- ordered Sc0.5Al0.5N in R-3m, (0001) plane strained biaxially by +3%: DFT-PBEsol energy relative to the unstrained structure 28.57 meV/atom, ⟨σ_∥⟩ (tension positive) 15.09 GPa
- WAlO4 in C2/m, (001) plane strained biaxially by -1%: PET-OMAD-S+D3(BJ) (machine-learned potential) energy relative to the unstrained structure 2.552 meV/atom, ⟨σ_∥⟩ (tension positive) -4.080 GPa
- yttrium fluorosulfide (YSF) in Pnma, (001) plane strained biaxially by -2%: DFT-PBEsol energy relative to the unstrained structure 5.850 meV/atom, ⟨σ_∥⟩ (tension positive) -2.445 GPa
- NaCuHgSnSe4 in I-4, (110) plane strained biaxially by +1.2%: SevenNet-0 (machine-learned potential) energy relative to the unstrained structure 1.307 meV/atom, ⟨σ_∥⟩ (tension positive) 0.622 GPa
- Li2PbGeS4 in I-42m, ε_[001] = -1.2%, uniaxial: DFT-r2SCAN energy relative to the unstrained structure 0.304 meV/atom, σ_uniaxial (tensile > 0) -0.400 GPa
- MgZnSSe in Pmm2, (001) plane strained biaxially by +2%: DFT-r2SCAN energy relative to the unstrained structure 3.648 meV/atom, ⟨σ_∥⟩ (tension positive) 1.290 GPa
- cobalt monoboride (CoB) in Pnma, +3% [001]/[010] shear strain: DFT-HSE06 energy relative to the unstrained structure 5.057 meV/atom, τ 7.260 GPa
- 4H-silicon carbide, +4.5% [0001]/[1-100] shear strain: Tersoff (force field) energy relative to the unstrained structure 10.42 meV/atom, τ 7.145 GPa
- In2NP in P3m1, +1.5% biaxial strain in (0001), no Poisson relaxation: DFT-PBEsol energy relative to the unstrained structure 5.110 meV/atom, ⟨σ_∥⟩ (tension positive) 2.615 GPa
- In3Ga2As4Sb in R3m, (0001) plane strained biaxially by -1%: DFT-r2SCAN energy relative to the unstrained structure 2.106 meV/atom, ⟨σ_∥⟩ (tension positive) -1.245 GPa
- zinc tungstate (ZnWO4) in P2/c, ε_[001] = +2.4%, uniaxial: DFT-PBEsol energy relative to the unstrained structure 3.837 meV/atom, σ_uniaxial (tensile > 0) 4.733 GPa
- TiRh7 in Fm-3m, +3% biaxial strain in the (001) plane: PET-MAD-S 1.6 (machine-learned potential) energy relative to the unstrained structure 25.21 meV/atom, ⟨σ_∥⟩ (tension positive) 9.180 GPa